1. Ga₃Fe (P4₂/mnm, tetragonal), +2.4% biaxial strain in the (001) plane, other dimensions held: r2SCAN (remark: doubtful) orientationally averaged effective hole mass (harmonic average) 1.605 m_e
2. MgCd4Zn3O8 (Pm), -1.2% uniaxial strain along [001]: PBEsol (remark: doubtful: the gap is so narrow that the bands may be inverted) orientationally averaged effective hole mass (harmonic average) 0.211 m_e
3. Cr₄S₃Se₃ (R3, rhombohedral), +0.8% uniaxial strain along [0001]: PBEsol (remark: doubtful: the gap is so narrow that the bands may be inverted) orientationally averaged effective hole mass (harmonic average) 0.294 m_e
4. KHF₂ (I4/mcm, tetragonal), +0.75% uniaxial strain along [100]: PBE (remark: doubtful) orientationally averaged effective hole mass (harmonic average) 4.662 m_e
5. anatase (TiO₂): mBJ orientationally averaged effective hole mass (harmonic average) 1.895 m_e; vs experimental value: hole mass 0.8 m_e (anatase)
6. MgZn3S4 (Pmm2): LDA orientationally averaged effective hole mass (harmonic average) 0.419 m_e
7. InBiSb₄Te₉, nanosheet, -0.8% biaxial strain in its plane: PBE orientationally averaged effective hole mass (harmonic average) 0.363 m_e
8. TiZrBa₂O₆ (Fm3̄m, cubic), at 10 GPa: LDA orientationally averaged effective hole mass (harmonic average) 1.135 m_e
9. BaMoS4 (I41/a), -1% uniaxial strain along [001]: PBEsol orientationally averaged effective hole mass (harmonic average) 1.073 m_e, strain energy Es 0.320 meV per atom, uniaxial stress (tension positive) -0.327 GPa
10. Ga₂ScBP₄ (Pm, monoclinic): LDA orientationally averaged effective hole mass (harmonic average) 0.691 m_e
11. Zr₂HfGeO₈ (Amm2, orthorhombic): PBEsol (remark: doubtful) orientationally averaged effective hole mass (harmonic average) 1.570 m_e
12. Ti₂SSe₃, nanosheet, on the lattice of Sn2SSe3: RPBE orientationally averaged effective hole mass (harmonic average) 0.250 m_e
13. AlSc₃N₄ (Pm, monoclinic): r2SCAN orientationally averaged effective hole mass (harmonic average) 0.423 m_e, shear modulus (VRH average) 71.37 GPa, Hill-averaged Young's modulus 187.6 GPa, Poisson's ratio νH in the Hill approximation 0.314, longitudinal wave velocity of the polycrystalline aggregate 8.557 km/s
14. HfPI (P3m1, trigonal): LDA orientationally averaged effective hole mass (harmonic average) 0.742 m_e, shear modulus (VRH average) 25.90 GPa, Hill-averaged Young's modulus 62.51 GPa, second-order elastic constant C11 106.5 GPa, second-order elastic constant C12 23.93 GPa
15. HgZnSeTe (R3m, rhombohedral): mBJ orientationally averaged effective hole mass (harmonic average) 0.182 m_e
16. TaLaO₄ (P4̄m2, tetragonal): PBE orientationally averaged effective hole mass (harmonic average) 3.156 m_e